Calculations on Ba3Hf2SnO9 in P-3m1, no. 164 with PBEsol yield an isotropic shear modulus μ (Hill approximation) of 100.6 GPa, a VRH-averaged elastic modulus E of 250.7 GPa, a C11 of 295.2 GPa, a C12 of 95.54 GPa and a C13 of 102.2 GPa.
With HSE06+D3(BJ), we obtain for C2Cl4S2 in P21/c (at 1.5 GPa) (remark: without LO-TO splitting) a highest optical phonon frequency at Γ of 892 cm^-1.